Computed values

[MACE-MPA-0 (machine-learned potential)] Mg-Cu-Zn compound Mg₅Cu₄Zn (P4/mmm, No. 123) (remark: without LO-TO splitting): highest phonon wavenumber at q = 0 (without LO–TO splitting) = 261 1/cm
[DFT-PBEsol] lanthanum yttrium indium telluride (La₂YIn₃Te₆) (C2/m, No. 12), neutral Te_{In} (site 1 of 2), 36-atom supercell: calculated energy separation between the highest filled and lowest empty states = 0.000 eV, calculated width of the largest electronic gap close to EF = 0.288 eV
[r2SCAN+D3(BJ)] calcium mercury bromide (Ca₂HgBr₆) (C2/m, No. 12), two-dimensional structure, 3 layers thick: cleavage energy = 0.19 J m⁻²
[HSEsol] manganese telluride (MnTe₂) (P3̄m1, No. 164), two-dimensional structure, 3 layers thick: maximum local spin moment = 4.076 μ_B
[DFT (r2SCAN)] Pt3NiCuAl7 (Amm2), neutral Al vacancy (site 4 of 5), 24-atom cell, from the pure elements: formation enthalpy = 2.64 eV
[SOGGA11] Ti-Sn compound Ti₂Sn (P6₃/mmc, No. 194), Be_{Sn}, sublattice concentration 1/12 (remark: doubtful: it includes the strain energy of another functional's geometry): substitutional energy = 1.26 eV
[DFT (r2SCAN)] aluminum chloride (AlCl₃), Pb_{Al} in a sheet, sublattice concentration 1/8: EA = 6.71 eV
[mBEEF] ZnPo (F4̄3m, No. 216), (110)-oriented surface, slab thickness = 20.0 Å (remark: doubtful: it includes the strain energy of another functional's geometry): E_surf = 0.24 J m⁻²
[DFT-PBEsol] RbHS (Cmcm, No. 63), neutral V_{Rb}, 24-atom supercell (remark: doubtful: the moment doesn't fit the electron count, so bands are partly filled on this k-mesh): net spin magnetization integrated over the cell = 0.779 μ_B, maximum local spin moment = 0.017 μ_B
[hybrid DFT (HSE06)] tantalum tungsten nitride (Ta₂WN₃) (P3, No. 143), neutral V_{N}, 36-atom supercell: density of electronic states g(E) within roughly 0.4 eV on either side of the Fermi level = 0.262 states/eV per atom
[HISS] Pb₃SeTe₂ (C2/c, No. 15), (010)-oriented surface, slab thickness = 6.7 Å: EA = 4.40 eV
[DFT-PBEsol] cesium lithium chloride (CsLiCl₂) (P4/nmm, No. 129), Br_{Cl} (6-fold site), sublattice concentration 1/16: substitutional energy = 0.35 eV